Calculated properties

With DFT-r2SCAN, we obtain for one impact of a neutral 35 eV Ar atom on monolayer of WSe2 (incident along the normal, on a line that passes 0.51 Å from Se at the top and 1.48 Å from W 1.7 Å below the top, slab at 0 K) (remark: not checked against measurements; a longer run might end differently; one trajectory, not a mean) a reaction energy for initial slab + free projectile → relaxed slab + outgoing species at rest of 5.33 eV.

Calculations on gaseous Ni(C2H4)(CO)3 (name: tricarbonyl(ethylene)nickel) with G0W0@ωB97X-D3(BJ)//ωB97X-D3(BJ) (remark: not checked against measurements) yield an ionization energy of occupied level 13, counted from the highest, degenerate levels grouped of 19.1 eV, an ionization energy of occupied level 14, counted from the highest, degenerate levels grouped of 19.9 eV, an ionization energy of occupied level 15, counted from the highest, degenerate levels grouped of 24.7 eV and an ionization energy of occupied level 16, counted from the highest, degenerate levels grouped of 34.8 eV.

Calculations on a Ge dangling bond backed by two Ge atoms and one Si atom near the interface of SiO2 on Si0.25Ge0.75(001) at its own lattice constant (0.5 Å into the Si0.25Ge0.75 from interface 2, total charge 0, reaction: Ge-H + H′2 → Ge-H′ + HH′) with DFT-r2SCAN (remark: one path at one site in one model; the same calculation in HSE06 missed its lab check) yield an initial-state energy relative to the isolated neutral passivated site and gas-phase H2 of 0.00 eV, an energy of the activated complex (ref. charge-neutral passivated site alone and free H2) of 2.92 eV and a ΔE of the final state (reference: passivated site alone at q = 0 and free H2) of 0.67 eV.

Calculations on a Hf atom (bonded to 5 O at 1.89 to 2.17 Å; 3.2 Å from the defect's centre; 2.2 Å into the amorphous HfO2 from the interface) at an O vacancy with 2 La in place of 2 Hf beside it (charge +2; 1.5 Å into the amorphous HfO2 from the interface) in a stack of a-HfO2-coated a-In2O3 with PBEsol ΔSCF on HSE06 geometries (remark: atoms' shifts narrowly missed their lab check; one small model of the interface; includes a wider rearrangement of the stack; the frozen core made Hf's shifts 21% too large in test molecules) yield a Hf 4f CLS vs. the same atom with the defect absent of -0.06 eV, an initial-state contribution to the Hf 4f core-level shift relative to the same atom without the defect of -0.08 eV and a ΔEB^final(Hf 4f), screening term only, vs. the same atom without the defect of 0.02 eV.

With G0W0@ωB97X-D3(BJ)//ωB97X-D3(BJ), we obtain for gaseous In(CH2SiMe3)Cl2 (name: dichloro(trimethylsilylmethyl)indium) an ionization energy of occupied level 1, counted from the highest, degenerate levels grouped of 10.2 eV.

Calculations on a Si atom (bonded to 2 Si at 2.37 to 2.49 Å and 1 Ge at 2.44 Å; 1.9 Å from the defect's centre; 3.6 Å into the Si0.5Ge0.5 from the interface) at a Si vacancy (charge -2; 4.9 Å into the Si0.5Ge0.5 from the interface) in a stack of commensurately grown Si0.5Ge0.5 on the (001) surface of silicon with HSE06 ΔSCF (remark: atoms' shifts narrowly missed their lab check; one small model of the interface; the frozen core made Si's shifts 12% too large in test molecules) yield a Si 2p CLS vs. the same atom with the defect absent of -0.29 eV.

Calculations on a Zn atom (neighbours O at 1.92, 1.97, 1.97 and 2.12 Å; nearest metal Ga at 2.79 Å) in a-Ga-Zn-O (cation ratio Ga:Zn = 1:2) (non-defective cell, melt-quench realization 6) with HSE06 ΔSCF on r2SCAN geometries (remark: not checked against measurements; a learned potential made the glass) yield a core-electron binding energy shift ΔCEBE of Zn 2p from the Zn mean in the defect-free film of -0.09 eV.

With r2SCAN on HSE06 geometries, we obtain for a Zn–Y defect pair (Zn_Al–Y_Al) in alpha-Al2O3 (space group R-3c) (charge +1, spin 1, about C1 symmetry, nucleus: Y with 8 O at 2.07 to 3.03 Å, part of the defect, 3.09 Å from the atom with the most spin) (remark: the isotropic part lacks core polarization) a ⁸⁹Y isotropic hyperfine coupling constant of -5.62 MHz and an axial component b of the ⁸⁹Y hyperfine tensor (where A∥ = a + 2b) of -1.86 MHz.

Calculations on CH3C(CH)(CH3)NH2* → CH3C(C)(CH3)NH2* + H* on W(110) with optB88-vdW//rev-vdW-DF2 (remark: the same calculation in rev-vdW-DF2 missed its lab check) yield an energy barrier for the surface reaction from the adsorbed initial state of 0.25 eV.

With harmonic transition-state theory on RPBE//rev-vdW-DF2, we obtain for CH3OH(ads) → CH2OH(ads) + H(ads) on Ru(0001) at a CH3 precoverage of 5.9 nm⁻² (1.02 nm² surface supercell) (remark: the reactant is unbound in this method, so this means little) a log₁₀ of the forward rate constant kf (s⁻¹) at 200 °C of 3.7, a log₁₀ of the forward rate constant kf (s⁻¹) at 300 °C of 5.1 and a log₁₀ of the forward rate constant kf (s⁻¹) at 400 °C of 6.2.

With ωB97X-D3(BJ), we obtain for gaseous Fe(CO)4(NMe3)⁻ (doublet, in loosely held pieces, anion of: tetracarbonyl(trimethylamine)iron) a Fe Hirshfeld charge of -0.15 e and a Hirshfeld spin density on Fe of 0.82.

Calculations on gaseous Co(CO)2(NO)(PMe3)⁺ (doublet, cation of: dicarbonyl(nitrosyl)(trimethylphosphine)cobalt) with ωB97X-D3(BJ) yield a stockholder spin population of the nitrosyl ligand of -0.63 and a Hirshfeld spin density on the trimethylphosphine ligand of 0.02.